Computed values

According to r²SCAN+rVV10, wurtzite zinc telluride (P63mc) has a ratio of bulk to shear moduli (K/G) of 2.10, a longitudinal speed of sound of 3.86 km s⁻¹, a vt of 2.08 km s⁻¹, a Debye velocity of 2.32 km s⁻¹, a Debye temperature of 228 K and a κ_min of 0.48 W/(m·K). Measurements on ZnTe (F-43m) find a longitudinal speed of sound of 3.8 km/s (298 K) and a Debye temperature of 223 K.

At the r²SCAN+U level, CaFeP2O7 (P-1) shows a ratio of bulk to shear moduli (K/G) of 2.18, a longitudinal speed of sound of 6.12 km s⁻¹, a vt of 3.26 km s⁻¹, a Debye velocity of 3.64 km s⁻¹, a Debye temperature of 480 K and a κ_min of 1.4 W/(m·K).